DFT results

[r2SCAN+rVV10] RbTb2Ag3Te5 (space group Cmcm, orthorhombic), (001) surface: E_surf = 0.45 J m⁻²
[r2SCAN+rVV10] Gd4PbSb2 (space group I-42d, tetragonal), (312) surface: E_surf = 1.18 J m⁻²
[DFT (PBEsol)] Hf2Zr2N3 (space group C2/m, monoclinic), (101) surface: E_surf = 1.82 J m⁻²
[r2SCAN meta-GGA] Ba2CuO3 (space group Immm), (001) surface: E_surf = 0.46 J m⁻²